Simulation summary

Compound  Symmetry  Case  Method  Remark  Result
NbWSe$_{4}$  P$\bar{6}$m2  W-site vanadium, 1 in 4  DFT (LDA)  doubtful  density of states N(E) averaged over approximately E$_{F}$ ± 0.4 eV 0.529 states/eV per atom
ordered ScGa$_{0.5}$Al$_{0.5}$O$_{3}$  R3  Sn$_\text{Al}$ center, 1 in 4  PET-OMat-S+D3(BJ) (machine-learned potential)  -  energy of substitution 4.42 eV